First-principles data

We ran r2SCAN meta-GGA on Sr2Cd [I4/mmm] and found that its magnetic moment is 0.0 μB per atom.

We ran r2SCAN meta-GGA on LiMnO2 (lithium manganese(III) oxide) [C2] and found that its density is 4.42 g/cm^3, its energy relative to the most stable decomposition products is 49 meV atom⁻¹, its E_coh per atom is 4.77 eV per atom and its total DOS at the Fermi energy is 0.11 per eV per atom. Experiment gives LiMnO2 (orthorhombic, Pmmn) a density of 4.2 g/cm³.